DFT results

formula, space group, case, theory, result
MoSmO4Cl, "C2/m, No. 12", 300 K, DFT-r2SCAN, phonon thermal conductivity 1.9 W/m·K; lattice thermal conductivity κl in the absence of isotopic disorder 1.9 W/m·K; κL at 100 nm grain size 1.6 W/m·K; phononic thermal diffusivity 1.1 mm²/s; CV 1.81 MJ/(m³ K); mode-heat-capacity-weighted average anharmonic linewidth as a percentage of frequency 4.3
Sr2Sb2O7, Imma, at 600 K, DFT-r2SCAN, lattice thermal conductivity κL in the a direction 2.2 W/m·K; lattice thermal conductivity along [010] 2.3 W/m·K; c-axis lattice thermal conductivity 2.1 W/m·K